Computed values

GeI6ScTl (space group P312) was studied in r²SCAN, where its formation energy from the elements equals -1.1 eV/atom.

Within MACE-MPA-0 (machine-learned potential), Mo2Ru (space group Fd-3m) is found to have a formation energy from the elements of 0.3 eV/atom.